First-principles data

ZrTiPd2Sn2 (P-4m2, tetragonal), P = 2 GPa by HSE06 -> calculated electronic band gap 0.77 eV
GaAlBAs3 (Cm) by LDA -> formation energy from the elements -0.04 eV/atom
Ba2TiZrO6 (P4/mmm, tetragonal) by HSE06 -> calculated minimum direct band gap 3.793 eV
AlBAs2 (P3m1, trigonal) by PBEsol -> calculated electronic band gap 0.16 eV
SnGe2Se3 (C2/m) by PBE -> avg. NN distance at the Se site (6 neighbors) 2.902 Å
SrSnO3 (Imma), +0.75% biaxial strain in the (001) plane by PBE -> maximum first-shell Sn–neighbour separation r_max 2.097 Å, (001) out-of-plane strain -0.492 %
CrW2CN2 (Amm2) by PBE (remark: doubtful: it includes the strain energy of another functional's geometry) -> formation energy from the elements -0.19 eV/atom
Rb4SnO4 (P-1, triclinic), +1% axial strain in the [100] direction by PBE -> strain energy 0.132 meV atom⁻¹, uniaxial stress (+ tensile, − compressive) 0.218 GPa